formula & symmetry & system & functional & electronic density of states near the Fermi level (within about 0.2 eV) [states/eV per atom] \\
\hline
AuLaAs & P6$_{3}$/mmc, #194 & (11$\bar{2}$0) surface plane, 8.8 Å film & N12 & 0.738 \\
AlZn$_{3}$Sc$_{4}$ & R$\bar{3}$m, #166 & (11$\bar{2}$0) surface plane, 4.7 Å film & HSE06 & 0.944 \\